Simulation summary

corundum-type Ga2O3, substitutional Ta impurity at the Ga site, charge +2 by r2SCAN → off-centre shift of tantalum relative to the lattice site 0.03 Å